Relaxed structures from a DFT study of interstitial Ag near the interface of amorphous HfO2 on amorphous InGaZn4O7

They can include metastable forms and reference structures, such as a clean host or a free molecule. Learned potentials proposed many of the starting structures, and made any amorphous part.

A periodic cell (AgGa22Hf80In22O314Zn88, charge +4, net moment 1 μB), relaxed in HSE06:
527
Lattice="11 11 0 -11 11 0 0 0 26.5684" pbc="T T T"
O -6.62 8.628 0.242
O 3.042 6.549 0.578
O -0.027 7.12 0.58
O 2.823 17.49 0.688
O 0.142 18.467 0.656
In 1.482 2.578 0.816
Zn 5.39 12.77 0.77
O -4.227 8.918 0.916
O -1.275 9.494 0.953
Zn 0.163 10.779 1.023
In 1.113 13.681 0.973
Zn -3.695 7.027 1.101
O 9.619 9.641 1.063
O 2.021 10.036 1.067
Zn 0.073 21.882 1.057
O -4.939 5.465 1.257
Zn 3.178 8.491 1.27
O -9.15 10.059 1.259
O 1.42 4.538 1.418
Zn -8.297 8.376 1.45
Zn -5.138 12.783 1.442
Zn -1.438 16.266 1.437
O -4.922 16.476 1.385
In 7.75 10.492 1.502
O -5.819 10.961 1.536
In -3.045 10.445 1.641
O 0.624 15.688 1.587
O 5.28 11.099 1.872
Zn 4.377 17.108 1.93
O -0.168 1.641 2.041
Zn 4.28 5.954 1.992
Zn -7.693 11.071 2.093
Zn 3.256 11.152 2.122
O -0.233 12.485 2.112
Ag 6.714 7.364 2.152
Zn -0.874 7.849 2.209
O 2.534 12.975 2.346
Zn -0.857 19.137 2.257
O -3.281 12.347 2.421
O -8.395 12.871 2.438
O 5.408 13.944 2.384
Zn -5.529 9.096 2.484
O -2.248 17.748 2.516
Zn -4.175 4.282 2.609
O 4.521 7.872 2.617
O -5.636 14.18 2.649
O -2.217 3.974 2.709
O -2.15 15.007 2.745
O -2.611 7.148 2.768
O 7.87 12.082 2.834
Zn -4.176 15.355 2.804
Ga -1.712 2.257 2.915
O -6.879 7.803 2.89
Ga -1.795 13.217 2.917
Zn 1.422 5.145 3.198
O 7.159 9.226 3.189
Zn 1.452 16.198 3.215
Zn 5.227 9.5 3.368
Zn 5.991 12.294 3.402
O 3.433 16.375 3.537
O -4.006 9.86 3.588
In 3.701 14.255 3.644
Zn 0.999 1.82 3.701
O 3.407 5.442 3.655
O 0.043 6.413 3.691
Zn 0.945 12.824 3.791
In -7.299 14.167 3.769
O -0.757 9.095 3.939
O 0.105 17.369 3.939
O -7.065 10.59 3.975
O 3.792 10.605 4.007
O -0.749 20.099 4.02
In -2.051 5.609 4.121
In -1.97 16.685 4.338
O 1.707 3.517 4.421
Zn -5.254 11.19 4.379
O 1.702 14.511 4.405
O -4.057 4.854 4.519
O 2.182 8.228 4.542
Zn -2.831 8.611 4.459
O -0.952 1.851 4.605
O -1.071 12.824 4.602
Ga 3.556 18.015 4.629
O 2.149 19.35 4.587
O -3.918 15.86 4.686
Ga 0.367 7.863 4.784
Zn 8.255 8.876 4.786
Zn -0.872 10.859 4.793
Zn 10.208 10.918 4.776
Ga 3.443 6.817 4.928
O 5.009 13.168 4.914
Ga 0.402 18.892 4.885
O 1.203 11.237 5.09
O -9.722 11.284 5.1
O -6.016 13.063 5.074
Ga 2.639 9.931 5.202
Ga -8.264 10.013 5.175
Zn -4.659 14.333 5.561
Zn 6.362 14.396 5.591
O -2.767 7.109 5.668
O -5.983 7.387 5.67
O 5.021 7.381 5.652
O -2.744 18.186 5.719
Zn 0.968 4.624 5.898
O -1.026 4.896 5.862
Zn 1.008 15.679 5.895
Zn -4.535 6.137 6.048
O -1.011 15.894 6.021
O -2.158 10.331 6.125
O 8.844 10.329 6.068
Zn -1.452 3 6.187
Zn -1.437 13.99 6.241
Zn -4.528 17.133 6.179
O 2.391 17.081 6.207
O 2.356 5.992 6.3
O 5.979 10.717 6.323
O -5.027 10.827 6.373
Ga 1.17 1.338 6.649
O 0.079 7.875 6.592
Zn 4.684 12.146 6.562
Ga 1.186 12.297 6.658
O 7.734 13.355 6.695
O 0.068 18.904 6.673
Zn 5.282 8.932 6.848
Zn -5.669 8.959 6.756
Zn -6.348 12.283 6.798
O -3.26 13.378 6.775
O 3.203 9.381 6.89
O -7.726 9.477 6.893
Ga 7.585 11.438 6.896
O 0.506 13.961 6.927
O -5.675 15.505 6.925
O 5.357 15.553 6.909
O 0.473 2.988 6.961
Ga -3.352 11.459 6.951
In -1.576 6.516 7.331
O 2.882 12.02 7.291
Zn -0.835 9.526 7.382
O -8.175 12.099 7.408
In -1.566 17.555 7.435
Zn -0.804 20.558 7.445
Zn 3.674 16.297 7.488
Zn 3.672 5.22 7.61
Zn 1.969 18.66 7.601
O 0.019 0.33 7.678
Zn 1.924 7.63 7.663
O 0.044 11.293 7.691
O -3.353 5.458 8.024
O -3.41 16.521 8.017
O -4.689 8.304 8.349
O 6.239 8.265 8.428
O 5.227 12.967 8.365
Ga 2.662 10.423 8.471
Ga -8.345 10.451 8.486
O -5.798 13.023 8.528
In 6.523 14.637 8.461
In -4.451 14.658 8.475
O -0.299 5.586 8.731
O -1.662 8.356 8.742
O 7.685 11.209 8.706
Zn 0.659 14.871 8.732
Zn 0.622 3.88 8.759
O 3.424 6.85 8.811
O -3.35 11.229 8.757
O -0.298 16.558 8.777
O -1.654 19.373 8.773
O 1.391 20.135 8.834
O 1.392 9.114 8.867
O 2.627 15.135 8.872
O 3.439 17.893 8.858
O 2.582 4.126 8.983
Zn 3.359 13.332 9.13
Zn -7.708 13.331 9.251
Ga 0.226 0.916 9.429
Ga 0.239 11.911 9.431
Zn -6.382 8.332 9.468
Zn 5.738 11.503 9.53
In -4.249 6.434 9.609
O -6.827 10.234 9.612
O 4.178 10.212 9.603
Zn -5.278 11.529 9.628
Zn 4.547 8.275 9.69
O 2.054 11.797 9.743
In -4.272 17.47 9.663
O -0.343 2.578 9.82
In -3.349 9.327 9.808
In 7.673 9.332 9.836
O -8.976 11.773 9.832
O -0.306 13.583 9.817
O 5.346 15.884 10.025
O -5.67 15.917 10.077
In -0.157 8.934 10.274
In -0.083 19.941 10.341
O -0.914 10.884 10.37
O 10.094 10.879 10.372
Zn -2.758 12.335 10.438
Zn 8.265 12.337 10.403
O -3.658 14.111 10.425
O 7.36 14.103 10.403
In 3.282 5.54 10.492
Ga -0.724 5.922 10.465
In 3.301 16.485 10.451
Ga -0.7 16.911 10.507
O -4.937 7.968 10.845
O -2.566 6.101 10.888
O 6.212 8.043 10.947
O -2.555 17.1 10.886
O 4.074 13.098 10.987
O 0.482 7.157 11.075
O -4.119 10.978 11.101
O 6.894 11.01 11.056
O -6.953 13.088 11.08
O 0.543 18.127 11.078
Zn -5.452 14.347 11.395
Zn 5.573 14.325 11.376
O -2.095 8.872 11.485
In 3.349 11.026 11.51
O -2.028 19.873 11.504
Zn -2.552 4.244 11.624
O 3.724 7.329 11.593
In -7.674 10.975 11.554
Zn -2.563 15.253 11.636
O -0.529 4.554 11.704
O -0.564 15.544 11.744
Zn -0.236 2.611 11.777
Zn -0.224 13.615 11.775
O -9.403 9.806 11.948
O 1.588 9.934 11.952
Zn 2.013 8.069 12.102
O 2.316 15.596 12.083
O 3.717 17.896 12.062
O 2.41 4.701 12.2
Zn -1.575 10.624 12.237
Zn 9.431 10.634 12.246
Zn 2.068 18.951 12.173
O -1.922 12.598 12.286
O 9.082 12.602 12.293
Zn -8.252 13.691 12.431
Zn 2.761 13.676 12.411
Zn -2.69 7.372 12.545
Zn -2.727 18.396 12.532
Ga -5.826 7.931 12.554
Ga 5.155 8.019 12.603
O -6.296 9.708 12.581
O 4.732 9.826 12.628
Zn -4.645 10.769 12.948
Zn 6.412 10.822 12.922
O 1.034 1.846 12.984
O 1.02 12.879 13.014
Zn 0.578 5.476 13.075
Zn 0.589 16.426 13.088
O -5.855 14.98 13.219
O 5.159 15.015 13.17
O -4.455 7.028 13.421
O 6.51 6.996 13.407
O 3.715 12.029 13.425
O -7.245 11.908 13.48
O -2.792 4.111 13.554
O -2.803 15.09 13.565
Zn 3.498 16.125 13.629
O 1.444 7.164 13.711
Zn -9.943 10.855 13.71
Zn 1.044 10.908 13.702
Zn 3.496 4.96 13.846
O -4.449 12.594 13.809
O 6.564 12.633 13.785
O 1.4 18.11 13.781
O -1.424 6.667 13.873
O -0.801 9.987 13.875
Ga -2.728 13.263 13.852
Ga 8.29 13.284 13.866
O -1.474 17.67 13.889
O -0.783 20.975 13.88
Zn -4.485 5.085 13.969
Zn -4.488 16.072 13.955
O 7.188 9.563 14.237
Zn -0.241 8.141 14.286
O -3.855 9.587 14.304
Zn -0.251 19.112 14.309
O 2.972 14.246 14.442
O 2.947 3.126 14.455
O -0.047 4.289 14.64
O 4.488 8.126 14.609
Zn -6.918 10.231 14.619
Zn 4.056 10.318 14.564
Hf -6.18 13.18 14.715
Hf 4.825 13.267 14.667
O -0.046 15.286 14.672
O -6.486 8.195 14.75
O -8.811 9.719 14.917
O 2.2 9.764 14.908
Hf 1.099 2.669 15.009
Hf 1.165 13.717 15.017
O -1.707 12.517 15.181
O 9.35 12.547 15.176
Hf -1.7 5.269 15.348
Hf -1.71 16.264 15.345
Hf 2.563 7.724 15.377
Hf -2.269 10.332 15.369
Hf 8.74 10.31 15.351
Hf 2.571 18.708 15.43
O 3.039 5.75 15.54
Hf -4.501 7.839 15.524
Hf 6.511 7.819 15.476
O 3.12 16.764 15.463
O -3.718 5.899 15.612
O -10.028 11.836 15.619
O 0.973 11.885 15.639
O -3.728 16.875 15.606
O 4.767 11.691 15.979
O 5.135 14.778 16.048
O 0.623 7.96 16.108
O -2.535 8.353 16.112
O -6.221 11.657 16.053
O -5.913 14.756 16.071
O -2.546 19.338 16.1
O -2.767 3.769 16.24
O -2.789 14.764 16.246
O 0.634 18.942 16.157
O 7.532 11.477 16.486
O -0.761 10.02 16.622
O -3.452 11.45 16.58
O -0.771 20.987 16.618
O 1.8 3.285 16.832
O 5.838 9.1 16.911
Hf -9.702 10.253 16.873
Hf 1.302 10.275 16.863
O 1.864 14.307 16.861
O -5.608 6.538 17.034
O 5.403 6.55 16.985
O -5.127 9.074 17.034
O -1.157 6.031 17.14
Hf 3.42 15.626 17.125
Hf 3.359 4.596 17.203
O -8.11 8.726 17.22
O 2.881 8.721 17.169
Hf 8.761 13.047 17.196
Hf -2.236 13.057 17.199
O -1.19 17.021 17.15
Hf -4.416 15.677 17.338
Hf -4.383 4.714 17.371
Hf -0.93 8.052 17.417
Hf -0.931 19.036 17.433
Hf 5.849 11.053 17.606
Hf -5.146 11.027 17.688
O -0.757 3.488 18.114
Hf 4.478 7.908 18.125
O -9.048 11.646 18.108
O 1.94 11.664 18.124
O -0.713 14.494 18.058
Hf -6.519 7.903 18.195
O -0.823 1.005 18.273
O -0.85 12.028 18.333
O -3.753 13.811 18.3
O 7.263 13.841 18.3
O 2.997 6.199 18.391
O 3.016 17.187 18.377
Hf 0.911 2.253 18.523
Hf 0.929 13.282 18.545
O -6.092 15.242 18.53
O 4.901 15.224 18.515
O 0.324 9.35 18.628
O 0.288 20.37 18.654
O -3.298 5.793 18.757
O -3.303 16.8 18.775
O -2.224 8.639 18.941
O 4.748 9.846 18.905
O 7.525 11.261 18.94
O -2.27 19.625 18.914
O -6.288 9.854 19.002
O -3.515 11.204 19.039
O 2.352 3.761 19.209
Hf -1.431 5.092 19.197
O -5.886 12.457 19.237
O 5.039 12.459 19.164
Hf -1.389 16.06 19.19
O 2.325 14.737 19.283
O 0.335 6.808 19.406
O 0.356 17.811 19.383
Hf -1.631 10.581 19.576
Hf 9.385 10.574 19.571
O 5.593 7.34 19.767
O -5.327 7.437 19.849
Hf 1.872 5.613 20.124
Hf -6.793 14.189 20.112
Hf 4.203 14.188 20.092
Hf 1.897 16.632 20.127
Hf -3.345 18.474 20.128
Hf 7.236 12.974 20.209
Hf -3.305 7.682 20.319
Hf 1.038 8.66 20.346
Hf -3.793 12.941 20.254
O -2.344 14.591 20.346
O -2.37 3.658 20.444
Hf 1.066 19.732 20.361
O 0.632 1.952 20.524
Hf 4.348 10.925 20.495
O 2.405 10.203 20.566
Hf -6.641 10.954 20.592
O 0.641 12.965 20.587
O 2.73 7.502 20.713
O -8.589 10.256 20.691
O 2.771 18.557 20.694
O -0.051 4.631 20.762
O -2.029 12.091 20.845
O 9.001 12.143 20.783
O -0.044 15.626 20.77
O -1.992 6.388 20.946
O -1.957 17.342 20.927
O 5.962 14.387 21.041
O -0.104 10.271 21.06
O -5.068 14.343 21.128
O -0.11 21.301 21.071
O -7.665 12.64 21.193
O 3.608 15.931 21.18
O 3.564 4.901 21.252
O -2.604 9.501 21.34
O 8.458 9.538 21.322
O 6.189 11.503 21.293
O 3.351 12.576 21.327
O -4.819 11.504 21.453
Hf -0.964 2.726 21.571
Hf 4.704 7.348 21.617
Hf -1.044 13.702 21.598
Hf -6.265 7.462 21.662
O 4.813 9.39 21.747
Hf 1.54 11.562 21.8
Hf -9.431 11.706 21.89
O 6.805 7.903 21.991
O -6.265 9.468 21.978
O -0.017 7.94 22.103
O 0.005 18.902 22.059
O -4.258 7.987 22.196
O 1.413 5.867 22.355
Hf 6.765 10.002 22.444
O 1.493 16.847 22.366
Hf -0.694 16.861 22.448
Hf -0.749 5.874 22.466
O -5.317 5.878 22.636
O 5.824 5.858 22.584
Hf -4.346 10.065 22.749
O 7.933 13.484 22.702
O -3.014 13.568 22.736
Hf 6.708 15.116 22.827
O 1.647 3.118 22.883
Hf -1.067 9.836 22.9
O -0.211 12.111 22.923
Hf -1.008 20.805 22.926
O -0.204 1.121 22.983
Hf -4.45 15.013 22.972
O 1.59 9.696 23.094
O -9.641 9.751 23.122
O -0.732 3.933 23.239
Hf 2.882 4.532 23.16
Hf 3.332 15.921 23.205
O -0.463 14.885 23.258
O -2.722 5.527 23.419
O 3.648 7.311 23.351
O -2.667 16.443 23.43
O 3.619 18.212 23.363
Hf 1.603 18.694 23.438
Hf 1.613 7.669 23.459
O 4.881 14.531 23.485
O 8.288 10.783 23.643
O -2.659 10.902 23.611
O -6.39 14.448 23.607
O 2.381 14.281 23.721
O -2.138 8.292 23.848
O -8.604 11.915 23.822
O 2.167 11.953 23.821
O -2.087 19.113 23.826
Hf -3.88 18.072 23.89
O 5.73 11.691 24.003
Hf -3.887 7.102 24.135
O 6.026 8.89 24.134
O -5.193 11.64 24.282
Hf 3.998 12.893 24.326
Hf 0.543 13.382 24.426
Hf 0.491 2.474 24.504
O 0.014 6.749 24.522
O -4.924 8.91 24.536
Hf 7.793 12.545 24.538
O 0.112 17.801 24.522
Hf -3.179 12.515 24.718
O 2.51 5.686 24.81
O -0.213 9.736 24.881
Hf -6.914 12.861 24.872
O 2.509 16.747 24.919
Zn -1.874 4.172 24.972
O -3.887 14.512 24.965
O 7.159 14.59 24.954
Zn -1.924 15.24 24.954
O -0.299 20.67 24.965
Hf -9.19 10.451 25.12
O -1.488 2.113 25.175
O 5.731 6.105 25.178
O -5.439 6.167 25.229
Hf 1.869 10.384 25.161
O -1.41 13.297 25.244
O 2.264 19.473 25.207
O 2.226 8.372 25.287
Hf 4.024 7.128 25.4
O 2.391 2.954 25.495
Hf -7.117 7.215 25.549
Hf 5.624 10.206 25.578
O 3.771 11.118 25.571
Hf -1.133 8.1 25.69
O -0.001 4.146 25.756
O -7.298 11.031 25.787
O 0.892 14.787 25.845
Hf -1.214 19.101 25.779
O -2.793 6.962 25.927
O 4.482 13.828 26.042
O 0.796 0.98 26.075
Hf -5.416 10.179 26.109
O 0.935 12.027 26.111
Zn 5.759 15.407 26.092
O 7.722 7.84 26.213
O -1.326 16.619 26.167
O 7.419 9.245 26.312
Zn -5.093 15.408 26.266
Hf 0.955 16.784 26.285
Hf 1.136 5.704 26.355
O -3.668 11.388 26.37
O 6.925 11.707 26.383
O -5.95 13.631 26.427
O 4.649 8.694 26.468
